At the r²SCAN level, Heusler ScCu<sub>2</sub>In (remark: not checked against measurements) shows a S<sub>F</sub>, summed over both spins of 22.6 Å⁻², an average Fermi velocity of 6.83 ×10⁵ m/s and a density of states at the Fermi level of 0.375 states/(eV atom).
According to LAK, ZrIr (space group Cmcm, no. 63) (remark: not checked against measurements) has a S<sub>F</sub>, summed over both spins of 17.5 Å⁻², an average Fermi velocity of 6.53 ×10⁵ m/s and a density of states at the Fermi level of 0.327 states/(eV atom).
At the RPBE level, Pd<sub>2</sub>Be (space group I4/mmm, no. 139) (remark: not checked against measurements) shows a S<sub>F</sub>, summed over both spins of 32.7 Å⁻², an average Fermi velocity of 8.69 ×10⁵ m/s and a density of states at the Fermi level of 0.329 states/(eV atom).
According to RPBE, CuAu-type LiBi (remark: not checked against measurements) has a S<sub>F</sub>, summed over both spins of 29.4 Å⁻², an average Fermi velocity of 13.9 ×10⁵ m/s and a density of states at the Fermi level of 0.345 states/(eV atom).
At the RPBE level, HfRuP (space group P-62m) (remark: not checked against measurements; the lattice has imaginary phonons at 295 K in one or more functionals) shows a S<sub>F</sub>, summed over both spins of 18.9 Å⁻², an average Fermi velocity of 2.85 ×10⁵ m/s and a density of states at the Fermi level of 0.779 states/(eV atom).
According to HSE06, TiCr<sub>2</sub> (space group Fd-3m, no. 227) (remark: not checked against measurements; this method has a lower state, which isn't used) has a S<sub>F</sub>, summed over both spins of 22.6 Å⁻², an average Fermi velocity of 6.14 ×10⁵ m/s and a density of states at the Fermi level of 0.318 states/(eV atom).
At the r2SCAN with spin–orbit coupling level, ScGe2 (space group Cmcm) (remark: not checked against measurements) shows a S<sub>F</sub>, summed over both spins of 23.7 Å⁻², an average Fermi velocity of 8.18 ×10⁵ m/s and a density of states at the Fermi level of 0.367 states/(eV atom).
According to PBEsol, δ′-Al<sub>3</sub>Li (remark: not checked against measurements) has a S<sub>F</sub>, summed over both spins of 38.4 Å⁻², an average Fermi velocity of 12.4 ×10⁵ m/s and a density of states at the Fermi level of 0.321 states/(eV atom).
At the RPBE level, gamma-TiCu (remark: not checked against measurements) shows a S<sub>F</sub>, summed over both spins of 26.7 Å⁻², an average Fermi velocity of 3.97 ×10⁵ m/s and a density of states at the Fermi level of 0.651 states/(eV atom).
At the RPBE level, L10 CuAu (space group P4/mmm) (remark: not checked against measurements; the lattice has imaginary phonons at 295 K in one or more functionals) shows a S<sub>F</sub>, summed over both spins of 36.7 Å⁻², an average Fermi velocity of 11.6 ×10⁵ m/s and a density of states at the Fermi level of 0.308 states/(eV atom).
At the LAK level, dizirconium silicide (space group I4/mcm, no. 140) (remark: not checked against measurements) shows a S<sub>F</sub>, summed over both spins of 15.3 Å⁻², an average Fermi velocity of 5.09 ×10⁵ m/s and a density of states at the Fermi level of 0.420 states/(eV atom).
According to TASK, A15 trimolybdenum silicide (remark: not checked against measurements) has a S<sub>F</sub>, summed over both spins of 31.9 Å⁻², an average Fermi velocity of 7.08 ×10⁵ m/s and a density of states at the Fermi level of 0.416 states/(eV atom).